Simulation summary

r²SCAN gives the (100) surface of Be3SiAs2Se2 (P-4m2) (remark: may be polar) a surface formation energy of 0.86 J m-2.

r²SCAN+rVV10 gives the (031) surface of NF3 (Pnma) a surface formation energy of 0.10 J m-2.

r²SCAN gives the (001) surface of thallium lead indium selenide TlPb2InSe4 (C2/m) a surface formation energy of 0.17 J m-2.

r²SCAN gives the (0001) surface of zirconium ruthenium silicide Zr6RuSi2 (P-62m) a surface formation energy of 1.83 J m-2.

GGA-PBEsol gives the (211) surface of V-Ru compound VRu3 (Pm-3m) a surface formation energy of 3.03 J m-2.

r²SCAN predicts that the (001) surface of Pt-Be compound PtBe2 (I4/mmm) has a surface formation energy of 1.49 J m-2.

r²SCAN gives the (103) surface of Fe2CoNi (Pmmm) a surface formation energy of 2.29 J m-2.

r²SCAN gives the (11-1) surface of Pb4Sn2SbAsO13 (C2) (remark: may be polar) a surface formation energy of 0.88 J m-2.

r²SCAN+rVV10 gives the (101) surface of silver indium tin selenide AgInSnSe4 (I-4) a surface formation energy of 0.51 J m-2.

r²SCAN predicts that the (100) surface of calcium tantalum oxide CaTa2O6 (P4_2/mnm) has a surface formation energy of 0.93 J m-2.

r²SCAN predicts that the (010) surface of barium molybdenum oxide Ba2MoO5 (P2_12_12_1) has a surface formation energy of 0.47 J m-2.

r²SCAN gives the (111) surface of dysprosium tantalum nitride DyTaN2 (Pnma) a surface formation energy of 1.82 J m-2.